- trigonal MoSeS (molybdenum sulfide selenide) in P-3m1, Mo monovacancy: r2SCAN+rVV10 with HSE06 band edges (+/0) charge transition level above the VBM 0.01 eV, (+/0) charge transition level below the CBM 1.25 eV, (0/-) charge transition level above the VBM 0.38 eV, (0/-) charge transition level below the CBM 0.88 eV, (-/2-) charge transition level above the VBM 0.85 eV, (-/2-) charge transition level below the CBM 0.41 eV
- β-gallium oxide, Zn substitutional on Ga paired with a Cl substitutional on O: HSE06 (2+/+) charge transition level above the VBM 0.32 eV, (2+/+) charge transition level below the CBM 3.87 eV, (+/0) charge transition level above the VBM 0.52 eV, (+/0) charge transition level below the CBM 3.66 eV
- monoclinic zirconia, Nb substitutional on Zr paired with a La substitutional on Zr: PBE0 (remark: the host may rearrange around La_Zr–Nb_Zr(+2)) (2+/+) charge transition level above the VBM 0.65 eV
- BaAl4S7 in Pmn21, K on Ba's site: r2SCAN with HSE06 band edges (0/-) charge transition level above the VBM 0.88 eV, (0/-) charge transition level below the CBM 3.27 eV